DFT results

According to r2SCAN with HSE06 band edges, crystalline PdRe on amorphous ZrO2 with 2 O/nm² between them (remark: a learned potential made the glass; doubtful) has a Schottky barrier to the valence band of 3.212 eV. At the r2SCAN with HSE06 band edges level, a crystalline Zn/Al2O3 stack (remark: a learned potential made the glass; doubtful) shows a Schottky barrier to the valence band of 4.293 eV. According to r2SCAN with hybrid band edges, the 4H-SiC/AlNdO3 interface (remark: a learned potential made the glass; 4f levels left out) has an Ev(4H-SiC) - Ev(AlNdO3) of 2.125 eV. Measurements on the interface of Ge with GeO2 find a valence band offset of 3.8 eV (Ge's edge is the higher). At the r2SCAN with dielectric-dependent hybrid r2SCAN band edges level, amorphous GeO2 on Ge(001) (remark: a learned potential made the glass; this method missed its lab check) shows an Ev(Ge) - Ev(GeO2) of 4.69 eV and a CBM of GeO2 above the VBM of Ge of 2.60 eV. According to r2SCAN with HSE06 band edges, a crystalline TiC/Al2O3 stack (remark: a learned potential made the glass; doubtful) has a Schottky barrier to the valence band of 3.052 eV. At the r2SCAN with HSE06 band edges level, a Ga/HfSiO4 stack (remark: a learned potential made the glass; doubtful) shows a Schottky barrier to the valence band of 4.53 eV. According to r2SCAN with HSE06 band edges, a CaTa/HfO2 stack (remark: a learned potential made the glass; doubtful) has a Schottky barrier to the valence band of 4.549 eV. According to r2SCAN with HSE06 band edges, a CoNi/ZrO2 stack (remark: a learned potential made the glass; doubtful) has a Schottky barrier to the valence band of 3.477 eV. According to r2SCAN with hybrid band edges, the 4H-SiC/Ti0.5Zr0.5O1.71N0.19 interface (remark: a learned potential made the glass) has an Ev(4H-SiC) - Ev(Ti0.5Zr0.5O1.71N0.19) of 1.594 eV. At the r2SCAN with hybrid band edges level, amorphous La0.8Hf0.2O0.97N0.42 on 4H-SiC (remark: a learned potential made the glass) shows an Ev(4H-SiC) - Ev(La0.8Hf0.2O0.97N0.42) of 0.441 eV. At the r2SCAN with hybrid band edges level, the 4H-SiC/Si0.5Ti0.5O1.71N0.19 interface (remark: a learned potential made the glass) shows an Ev(4H-SiC) - Ev(Si0.5Ti0.5O1.71N0.19) of 1.768 eV. At the r2SCAN with HSE06 band edges level, a crystalline NbOs/HfO2 stack, interfacial oxygen 4.5 nm⁻² (remark: a learned potential made the glass; doubtful) shows a Schottky barrier to the valence band of 3.704 eV. According to r2SCAN with HSE06 band edges, a crystalline Zr3AlC4/Al2O3 stack, interfacial oxygen 4.5 nm⁻² (remark: a learned potential made the glass; doubtful) has a Schottky barrier to the valence band of 4.626 eV. At the r2SCAN with hybrid band edges level, the 4H-SiC/Sc0.5Si0.5O1.5N0.17 interface (remark: a learned potential made the glass) shows an Ev(4H-SiC) - Ev(Sc0.5Si0.5O1.5N0.17) of 1.95 eV. According to r2SCAN with HSE06 band edges, a RuZr/Al2O3 stack (remark: a learned potential made the glass; doubtful) has a Schottky barrier to the valence band of 4.701 eV. At the r2SCAN with HSE06 band edges level, a Nb3Ga/HfO2 stack (remark: a learned potential made the glass; doubtful) shows a Schottky barrier to the valence band of 4.077 eV.